First-principles data

PBEsol on HSE06 geometries predicts that a defect pair of an interstitial Li atom and substitutional N on the O site in α-quartz SiO2 (P3_221) (charge -1, spin 1/2, about C1 symmetry, nucleus: O with 2 Si at 1.61 to 1.63 Å, 3.29 Å from the atom with the most spin) (remark: this charge is never the stable one) has a ¹⁷O Fermi contact term of -22.7 MHz, a uniaxial hyperfine constant b of the oxygen-17 nucleus (A∥ = a + 2b) of -2.13 MHz, a nuclear quadrupole coupling constant of ¹⁷O of -5.32 MHz and a local spin population from Voronoi analysis of 0.030 electrons.
PBEsol on HSE06 geometries gives substitutional Mn on the Hf site in tetragonal HfSiO4 (I4_1/amd) (charge 0, spin 3/2, about C2v symmetry, nucleus: O with 1 Si at 1.65 Å, 1 Mn at 1.92 Å and 1 Hf at 2.37 Å, 1.92 Å from the atom with the most spin, mean of 2 alike) a ¹⁷O Fermi contact term of 1.66 MHz, a uniaxial hyperfine constant b of the oxygen-17 nucleus (A∥ = a + 2b) of 2.57 MHz, a nuclear quadrupole coupling constant of ¹⁷O of -4.75 MHz and a local spin population from Voronoi analysis of 0.037 electrons.
HSE06 predicts that a defect pair of substitutional N on the O site and substitutional Li on the Ga site in β-Ga2O3 (charge +1, spin 1, on the Ga site with 4 O at a mean 1.84 Å and the O site with 3 Ga at a mean 1.91 Å, about C1 symmetry, nucleus: O with 3 Ga at 1.84 to 1.92 Å, 2.61 Å from the atom with the most spin) has a ¹⁷O Fermi contact term of -8.03 MHz, a uniaxial hyperfine constant b of the oxygen-17 nucleus (A∥ = a + 2b) of -2.29 MHz, a nuclear quadrupole coupling constant of ¹⁷O of 7.08 MHz, a quadrupolar asymmetry parameter η_Q of 0.13, a local spin population from Voronoi analysis of 0.027 electrons and an integrated s spin density inside the atomic PAW sphere of 0.002 electrons.
DD-PBE0 on HSE06 geometries gives Ni on Zr's site in monoclinic ZrO2 (P21/c) (charge -1, spin 1/2, about C1 symmetry, nucleus: O with 2 Zr at 2.01 to 2.09 Å and 1 Ni at 2.18 Å, 2.18 Å from the atom with the most spin) a ¹⁷O Fermi contact term of -52.1 MHz, a uniaxial hyperfine constant b of the oxygen-17 nucleus (A∥ = a + 2b) of -11.8 MHz, a nuclear quadrupole coupling constant of ¹⁷O of -2.25 MHz and a local spin population from Voronoi analysis of 0.070 electrons.
DD-PBE0 on HSE06 geometries predicts that a defect pair of substitutional Hf on the Y site and substitutional Ge on the Y site in cubic Y2O3 (charge -1, spin 1/2, on the Y site with 6 O at a mean 2.28 Å and the Y site with 6 O at a mean 2.28 Å, about C1 symmetry, nucleus: O with 3 Y at 2.18 to 2.24 Å, 2.95 Å from the atom with the most spin) has a ¹⁷O Fermi contact term of -9.95 MHz, a uniaxial hyperfine constant b of the oxygen-17 nucleus (A∥ = a + 2b) of -2.75 MHz, a nuclear quadrupole coupling constant of ¹⁷O of -0.95 MHz and a local spin population from Voronoi analysis of 0.023 electrons.
PBEsol on HSE06 geometries gives a defect pair of substitutional Y on the Hf site and substitutional F on the O site in HfZrO4 (Pc) (polar orthorhombic phase, Hf and Zr in alternate (001) planes, charge +1, spin 1/2, on the O site with 2 Hf and 1 Zr at a mean 2.11 Å, about C1 symmetry, nucleus: O with 2 Zr at 2.12 to 2.17 Å, 1 O at 2.35 Å and 1 Y at 2.35 Å, with the most spin) (remark: a lower, rearranged state exists) a ¹⁷O Fermi contact term of -27.1 MHz, a uniaxial hyperfine constant b of the oxygen-17 nucleus (A∥ = a + 2b) of -69.2 MHz, a nuclear quadrupole coupling constant of ¹⁷O of -6.92 MHz and a local spin population from Voronoi analysis of 0.458 electrons.
HSE06 gives Hf on Al's site in theta-Al2O3 (C2/m) (charge 0, spin 1/2, on the Al site with 6 O at a mean 1.93 Å, about Cs symmetry, nucleus: O with 2 Al at 1.76 to 1.81 Å and 1 Hf at 2.04 Å, 2.04 Å from the atom with the most spin, mean of 2 alike) a ¹⁷O Fermi contact term of -27.8 MHz, a uniaxial hyperfine constant b of the oxygen-17 nucleus (A∥ = a + 2b) of -8.19 MHz, a nuclear quadrupole coupling constant of ¹⁷O of -1.39 MHz, a quadrupolar asymmetry parameter η_Q of 0.39, a local spin population from Voronoi analysis of 0.078 electrons and an integrated s spin density inside the atomic PAW sphere of 0.003 electrons.
DD-PBE0 on HSE06 geometries gives a defect pair of an interstitial H atom and substitutional Ta on the Hf site in m-HfO2 (charge -1, spin 1/2, about C1 symmetry, nucleus: O with 3 Hf at 2.08 to 2.24 Å, 1 H at 2.16 Å and 1 Ta at 2.17 Å, 2.17 Å from the atom with the most spin) a ¹⁷O Fermi contact term of 3.00 MHz, a uniaxial hyperfine constant b of the oxygen-17 nucleus (A∥ = a + 2b) of -3.25 MHz, a nuclear quadrupole coupling constant of ¹⁷O of -1.49 MHz and a local spin population from Voronoi analysis of 0.033 electrons.
HSE06 gives a defect pair of substitutional Sc on the Mg site and substitutional Ga on the Mg site in MgO (charge -1, spin 1/2, about C2v symmetry, nucleus: O with 5 Mg at 2.03 to 2.13 Å and 1 Sc at 2.20 Å, 2.2 Å from the atom with the most spin, mean of 2 alike) a ¹⁷O Fermi contact term of -1.66 MHz, a uniaxial hyperfine constant b of the oxygen-17 nucleus (A∥ = a + 2b) of -4.71 MHz, a local spin population from Voronoi analysis of 0.040 electrons and a p-orbital spin population in the atom's PAW sphere of 0.013 electrons.
DD-PBE0 on HSE06 geometries predicts that a defect pair of an O monovacancy and substitutional As on the Ge site in rutile GeO2 (P4_2/mnm) (charge 0, spin 1/2, about Cs symmetry, nucleus: O with 1 As at 1.90 Å and 2 Ge at 1.90 to 1.95 Å, 4.38 Å from the atom with the most spin) (remark: this charge is never the stable one) has a ¹⁷O Fermi contact term of -17.3 MHz, a uniaxial hyperfine constant b of the oxygen-17 nucleus (A∥ = a + 2b) of -3.08 MHz, a nuclear quadrupole coupling constant of ¹⁷O of 8.82 MHz and a local spin population from Voronoi analysis of 0.018 electrons.
HSE06 predicts that substitutional Co on the La site in hexagonal La2O3 (P-3m1) (charge -1, spin 3/2, about C3v symmetry, nucleus: O with 1 Co at 2.00 Å and 3 La at 2.43 to 2.49 Å, 2.0 Å from the atom with the most spin, mean of 3 alike) has a ¹⁷O Fermi contact term of -8.36 MHz, a uniaxial hyperfine constant b of the oxygen-17 nucleus (A∥ = a + 2b) of 1.70 MHz, a nuclear quadrupole coupling constant of ¹⁷O of -2.14 MHz, a quadrupolar asymmetry parameter η_Q of 0.01, a local spin population from Voronoi analysis of 0.060 electrons and an integrated s spin density inside the atomic PAW sphere of 0.003 electrons.
HSE06 gives interstitial H in ZrSiO4 (I41/amd) (charge 0, spin 1/2, about C1 symmetry, nucleus: O with 1 Si at 1.61 Å and 2 Zr at 2.21 to 2.22 Å, 2.22 Å from the atom with the most spin) (remark: this charge is never the stable one) a ¹⁷O Fermi contact term of 5.78 MHz, a uniaxial hyperfine constant b of the oxygen-17 nucleus (A∥ = a + 2b) of -1.77 MHz, a local spin population from Voronoi analysis of 0.035 electrons, an integrated s spin density inside the atomic PAW sphere of -0.001 electrons and a p-orbital spin population in the atom's PAW sphere of 0.002 electrons.
HSE06 predicts that a defect pair of substitutional N on the O site and substitutional N on the O site in monoclinic InGaZnO4 (P2/m) (Ga and Zn ordered in rows, charge -1, spin 1/2, on the O site with 2 Ga and 2 Zn at a mean 2.03 Å and the O site with 2 Ga and 2 Zn at a mean 2.03 Å, about C1 symmetry, nucleus: O with 2 Ga at 1.87 to 2.19 Å and 2 Zn at 1.97 Å, 2.77 Å from the atom with the most spin) has a ¹⁷O Fermi contact term of -13.7 MHz, a uniaxial hyperfine constant b of the oxygen-17 nucleus (A∥ = a + 2b) of -5.60 MHz, a local spin population from Voronoi analysis of 0.030 electrons, an integrated s spin density inside the atomic PAW sphere of 0.002 electrons and a p-orbital spin population in the atom's PAW sphere of 0.026 electrons.
HSE06 gives substitutional Mn on the Ti site in rutile TiO2 (charge -1, spin 2, about D2h symmetry, nucleus: O with 2 Ti at 1.89 to 1.98 Å and 1 Mn at 1.95 Å, 1.95 Å from the atom with the most spin, mean of 4 alike) a ¹⁷O Fermi contact term of -0.67 MHz, a uniaxial hyperfine constant b of the oxygen-17 nucleus (A∥ = a + 2b) of 1.53 MHz, a nuclear quadrupole coupling constant of ¹⁷O of -2.90 MHz, a quadrupolar asymmetry parameter η_Q of 0.86, a local spin population from Voronoi analysis of 0.003 electrons and a p-orbital spin population in the atom's PAW sphere of -0.014 electrons.
HSE06 predicts that a defect pair of substitutional Mg on the Zn site and substitutional Cu on the Zn site in ZnO (charge 0, spin 1/2, about C1 symmetry, nucleus: O with 3 Zn at 1.96 Å and 1 Cu at 2.04 Å, 2.04 Å from the atom with the most spin) has a ¹⁷O Fermi contact term of -1.12 MHz, a uniaxial hyperfine constant b of the oxygen-17 nucleus (A∥ = a + 2b) of -2.75 MHz, a nuclear quadrupole coupling constant of ¹⁷O of 0.81 MHz, a quadrupolar asymmetry parameter η_Q of 0.53, a local spin population from Voronoi analysis of 0.012 electrons and a p-orbital spin population in the atom's PAW sphere of 0.011 electrons.